Formula; System; Theory; Remark; Final-state energy with products adsorbed, relative to reactants at infinite separation [eV]
NH2/NH-terminated amorphous Si3N4 (4.3 NH2/nm², 4.3 NH/nm²); "reaction N-H* + Ru(tmm)(CO)3 → N-Ru(CO)3(tmm·H)* (Ru(tmm)(CO)3 = tricarbonyl(trimethylenemethane)ruthenium) at a full inhibitor layer of pivalic acid (bound by tBuCOOH + NH2* → C5H9O2* + NH3; 3.4 per nm²), less one molecule per cell,, 1.16 nm² cell"; r²SCAN+rVV10; "not checked against measurements; its edge-sharing tetrahedra may be unusually reactive; one patch of a glass that a learned potential made; the slab has a lower form"; 1.09